When CsLiZrF6 [P6322, No. 182] is calculated with r2SCAN, the formation enthalpy is -3.7 eV/atom.